First-principles data

Q: What does r²SCAN give for Hf3ZrPt12 (P4/mmm)?
A: The width of hyperbolic range is 0.00 eV and the mean interband ε2 from 800 to 2500 nm is 9.1.